bond scission in SiH<sub>2</sub>Cl<sub>2</sub>* yielding SiH<sub>2</sub>Cl* + Cl* on TiSi<sub>2</sub>(111) (Strukturbericht C54, Si-terminated, 8.8 preadsorbed Si* per nm²), simulation cell of 1.36 nm² in the surface plane by rev-vdW-DF2 (remark: not checked against measurements) => reaction energy for separately adsorbed reactants and products -0.42 eV
reaction Ti(C2H5)CpCl2* + H* → TiCpCl2* + C2H6* on Al-terminated γ-TiAl(110) by RPBE//rev-vdW-DF2 (remark: this method puts whole depositions too far uphill; may include the slab's own magnetism) => reaction energy for separately adsorbed reactants and products -1.43 eV
the reaction Mo(Cp)* + H* → Mo* + CpH* on Mo(111) by optB88-vdW//rev-vdW-DF2 (remark: this method puts whole depositions too far uphill) => reaction energy for separately adsorbed reactants and products 1.16 eV
reaction AlH2(hfac)* → AlH(hfac)* + H* on Rh(111), hfac: hexafluoroacetylacetonate by optB88-vdW//rev-vdW-DF2 (remark: this method puts whole depositions too far uphill) => reaction energy for separately adsorbed reactants and products -0.73 eV
(0001)-oriented β-Si<sub>3</sub>N<sub>4</sub> covered by NH<sub>2</sub> and NH species at respective areal densities of 6.0 and 6.0 per nm², etch step (*N)2SnF2 + HCl(g) → (*N)SnClF2 + *NH (HCl breaking the Sn-N back bond; once the site has reacted with 1 HF; Sn in place of the reacting Si atom; the site also has a dative bond to *NH2), periodic slab with a lateral area of 1.50 nm² by HSE06-D3(BJ)//r2SCAN+rVV10 (remark: not checked against measurements) => energy change on forming the product from the separated reactants -0.17 eV
CH<sub>3</sub>CH<sub>2</sub>C(ads) → CH<sub>3</sub>CHC(ads) + H(ads) on tetragonal MoSi<sub>2</sub>(110) (Mo/Si termination) by r2SCAN+rVV10//rev-vdW-DF2 (remark: not checked against measurements) => reaction energy for separately adsorbed reactants and products 0.41 eV
NH<sub>2</sub>N* → NH<sub>2</sub>* + N* on Ni(111) by rev-vdW-DF2 (remark: not checked against measurements) => reaction energy for separately adsorbed reactants and products -0.82 eV
surface reaction WO<sub>2</sub>(CH<sub>3</sub>)Cl* + H* ⟶ WO<sub>2</sub>Cl* + CH<sub>4</sub>* on the W(110) slab by r2SCAN+rVV10//rev-vdW-DF2 (remark: this method puts whole depositions too far uphill) => reaction energy for separately adsorbed reactants and products 0.52 eV
borophosphosilicate glass with three B and two P to 14 Si (modelled as Si28B6P4O75), reaction B-O + H2 → B-H + H-O of one molecule with one B-O bond, at one 1.36 Å bond picked for a low product, with the attacked B bonded to 3 O, and the leaving O to 1 B and 1 Si at an angle of 149° to the bond by r2SCAN on r2SCAN+rVV10 geometries (remark: the same calculation in r2SCAN+rVV10 missed its lab check on reaction energies; the glass is a bond-switching model; other bonds change too) => Δ<sub>r</sub>E relative to the infinitely separated molecule and glass, negative if exoergic 0.48 eV
pristine Ru(0001), reaction Hf(NMe2)4 → Hf(NMe2)3* + NMe2* (Hf(NMe2)4 = tetrakis(dimethylamido)hafnium) at a full inhibitor layer of hexafluoroacetylacetone (enol) (bound by Hhfac → C5HO2F6* + ½ H2; 2.5 per nm²), lateral cell area: 1.57 nm² by optB88-vdW//r2SCAN+rVV10 (remark: not checked against measurements; the inhibitors move aside, over an unknown barrier) => reaction energy with the products still adsorbed, referenced to the separated reactants -0.12 eV
reaction Sc(acac)* → Sc(CH3C(O)CHC(CH2)O)* + H* on Sc/Si-terminated ScSi(010) (axes c < a < b), acac: acetylacetonate by RPBE//rev-vdW-DF2 (remark: this method puts whole depositions too far uphill; the program warned about an electronic state) => reaction energy for separately adsorbed reactants and products 0.79 eV
2×1-reconstructed Ge(001), otherwise Cl-terminated, reaction H* + H* → H2(g) (recombinative desorption) at the two atoms of one dimer (Ge-H and Sn-H), 2.56 nm² slab cell by r2SCAN+rVV10 (remark: not checked against measurements; the surface rearranged as it relaxed) => E<sub>rxn</sub> to fully separated products 0.99 eV, ΔE<sub>r</sub> to the adsorbed product state, prior to desorption 0.87 eV, E<sub>des</sub> of the gaseous product 0.12 eV
Si0.5Ge0.5(100)-(2×1), with one H on each dimer atom, etch step H(g) → H (on its neighbour Ge), with the surface's Ge-Ge parted (the first reaction of H• near the Ge-Ge back bond of (*Ge)2(*SiH)GeH), 1.22 nm² cell by r2SCAN+rVV10 (remark: not checked against measurements; one random arrangement of the alloy) => energy of the product relative to the separated reactants -1.03 eV
elementary step cyclo[CH<sub>2</sub>CHCHCHCHCHCHCH]* + O* -> cyclo[CHCHCHCHCHCHCHCH]* + OH* on the Cu(111) surface by r2SCAN+rVV10//rev-vdW-DF2 (remark: not checked against measurements) => reaction energy for separately adsorbed reactants and products -0.80 eV
decomposition of surface-bound AlH(CH<sub>3</sub>)Cl to surface-bound AlHCl and CH<sub>3</sub> on aluminum-terminated Al<sub>3</sub>Ta(110) by optB88-vdW//rev-vdW-DF2 (remark: this method puts whole depositions too far uphill) => reaction energy for separately adsorbed reactants and products 0.70 eV
amorphous WO3 with 4.1 OH per nm² (a model of tungsten's native oxide), reaction O-[C5H13O2Si]* + Hf(NMe2)4 → O-Hf(NMe2)3* + [C5H13O2Si]NMe2 (Hf(NMe2)4 = tetrakis(dimethylamido)hafnium) at a full inhibitor layer of trimethoxy(propyl)silane (bound by Si(nPr)(OMe)3 + H* → SiC5H13O2* + CH4O; 2.0 per nm²), less one molecule per cell,, 1.46 nm² cell by r2SCAN+rVV10 (remark: not checked against measurements; one patch of a glass that a learned potential made) => reaction energy with the products still adsorbed, referenced to the separated reactants -0.56 eV
AlCl2* + CoCl2* → AlCl3* + CoCl* on CoAl(110) (Al/Co termination) by optB88-vdW//rev-vdW-DF2 (remark: this method puts whole depositions too far uphill; the program warned about an electronic state) => reaction energy for separately adsorbed reactants and products -0.25 eV
CH<sub>3</sub>C(C)(CH<sub>3</sub>)NH<sub>2</sub>* dissociation into CH<sub>3</sub>C(C)CH<sub>3</sub>* and NH<sub>2</sub>* on Ir(111) by RPBE//rev-vdW-DF2 (remark: not checked against measurements) => reaction energy for separately adsorbed reactants and products -0.14 eV
the reaction Al(iPr-amd)(C2H5)* → Al(C2H5)* + iPr-amd* on Al/Ni-terminated NiAl(110), iPr-amd: N,N'-diisopropylacetamidinate by optB88-vdW//rev-vdW-DF2 (remark: this method puts whole depositions too far uphill) => reaction energy for separately adsorbed reactants and products 0.48 eV
reaction CH3* → CH2* + H* on Al-terminated θ-CuAl2(001) precovered with 8.2 CH3 per nm², simulation cell of 1.46 nm² in the surface plane by r2SCAN+rVV10//rev-vdW-DF2 (remark: not checked against measurements; the surface itself rearranges; the layer rearranges into a higher form than its reference, and a lower one may exist) => reaction energy for separately adsorbed reactants and products 0.24 eV
Cu2O(100) with 5.6 bridging OH per nm² (a model of copper's native oxide), reaction [C4H9S]* + MoCl5 → Cl* + [C4H9S]MoCl4 at a full inhibitor layer of butanethiol (bound by BuSH + OH* → C4H9S* + H2O; 5.6 per nm²), less one molecule per cell,, 1.43 nm² cell by optB88-vdW//r2SCAN+rVV10 (remark: not checked against measurements) => overall energy change of reaction from isolated reactants to isolated products 0.23 eV
SiF<sub>2</sub>I(a) → SiF<sub>2</sub>(a) + I(a) on the (110) face of CsCl-prototype RuSi terminated by both Ru and Si by rev-vdW-DF2 (remark: not checked against measurements) => reaction energy for separately adsorbed reactants and products -0.12 eV
a-SiO<sub>2</sub> with 4.1 OH/nm², reaction O-H* + O-SiH2(NEt2)* → (O)2SiH2* + HNEt2 (later ligand exchange; following O-H* + SiH2(NEt2)2 → O-SiH2(NEt2)* + HNEt2; the grafted Si is bonded to one O of the surface), 1.45 nm² slab cell by HSE06-D3(BJ)//r2SCAN+rVV10 (remark: not checked against measurements; one patch of a glass that a learned potential made) => reaction energy to separated products at the most favorable site found 0.20 eV
the reaction CH2OH* → CH2* + OH* on Mo/N-terminated β-Mo2N(001) by rev-vdW-DF2 (remark: not checked against measurements; the program warned about an electronic state) => reaction energy for separately adsorbed reactants and products -1.06 eV
dissociation of adsorbed Ti(CH<sub>3</sub>)<sub>2</sub> into adsorbed Ti(CH<sub>2</sub>)(CH<sub>3</sub>) and H on the N/Ti-terminated TiN(100) surface by r2SCAN+rVV10//rev-vdW-DF2 (remark: this method puts whole depositions too far uphill) => reaction energy for separately adsorbed reactants and products 0.90 eV
the reaction Si2H6* + Br* → SiH3SiH2* + HBr* on Si-terminated Mo3Si(110) by RPBE//rev-vdW-DF2 (remark: not checked against measurements; an adsorbate has partly split) => reaction energy for separately adsorbed reactants and products 0.56 eV
a-Ta<sub>2</sub>O<sub>5</sub> (4.7 OH/nm²), reaction O-H* + RuCpEt(CO)2 → O-RuEt(CO)2* + CpH (RuCpEt(CO)2 = dicarbonyl(cyclopentadienyl)(ethyl)ruthenium), lateral cell area: 1.27 nm² by optB88-vdW//r2SCAN+rVV10 (remark: not checked against measurements; one patch of a glass that a learned potential made; the slab has a lower form) => reaction energy with the products still adsorbed, referenced to the separated reactants -0.44 eV, overall energy change of reaction from isolated reactants to isolated products 0.59 eV, product desorption energy 1.03 eV
bare Pt(111), reaction RuCpEt(CO)2 → Ru(C5H5)Et(CO)* + CO* (RuCpEt(CO)2 = dicarbonyl(cyclopentadienyl)(ethyl)ruthenium), 1.07 nm² cell by rev-vdW-DF2//r2SCAN+rVV10 (remark: not checked against measurements; its electronic state is in doubt) => energy change from isolated reactants to adsorbed products, surface annealed -2.59 eV
Si(001)-(2×1) with no spectator adsorbates around the reaction site, reaction Ga(C2H5)2* → GaC2H5* + H* + C2H4(g) (β-hydride elimination; the group's β H atom goes to a surface Si atom that is three or more bonds from its site) at the two atoms of one dimer (Si-Ga(C2H5)2 and Si-H), 2.36 nm² slab cell by rev-vdW-DF2//r2SCAN+rVV10 (remark: not checked against measurements; the initial surface has a lower form; the surface rearranged as it relaxed) => E<sub>rxn</sub> to fully separated products -0.03 eV, ΔE<sub>r</sub> to the adsorbed product state, prior to desorption -0.40 eV
reaction HMe-amd* → Me-amd* + H* on Al/Rh-terminated RhAl(110), HMe-amd: N,N'-dimethylacetamidine, Me-amd: N,N'-dimethylacetamidinate by rev-vdW-DF2 (remark: not checked against measurements) => reaction energy for separately adsorbed reactants and products -0.49 eV
a-HfO<sub>2</sub> (6.7 OH/nm²), reaction O-[C6H11]* + Hf(NMe2)4 → O-Hf(NMe2)3* + [C6H11]NMe2 (Hf(NMe2)4 = tetrakis(dimethylamido)hafnium) at a full inhibitor layer of 3-hexyne (bound by hexyne + H* → C6H11*; 2.5 per nm²), lateral cell area: 1.19 nm² by rev-vdW-DF2//r2SCAN+rVV10 (remark: not checked against measurements; one patch of a glass that a learned potential made; the separated products may be too high) => overall energy change of reaction from isolated reactants to isolated products -0.51 eV
the reaction HBr* → Br* + H* on Si-terminated Mo5Si3(110) by rev-vdW-DF2 (remark: not checked against measurements) => reaction energy for separately adsorbed reactants and products -2.02 eV